{"compound": "ordered Cs0.5K0.5H", "space_group": "R3m", "method": "HSE", "C13 [GPa]": 3.53, "C33 [GPa]": 30.91, "C44 [GPa]": 6.01, "Hill-averaged Poisson ratio": 0.234, "longitudinal sound speed in the polycrystalline material [km/s]": 2.855, "polycrystalline shear wave velocity [km/s]": 1.683}
{"compound": "AgAl3As2Te2", "space_group": "P-4m2", "method": "r²SCAN", "C13 [GPa]": 46.64, "C33 [GPa]": 87.41, "C44 [GPa]": 28.25, "Hill-averaged Poisson ratio": 0.311, "longitudinal sound speed in the polycrystalline material [km/s]": 4.520, "polycrystalline shear wave velocity [km/s]": 2.369}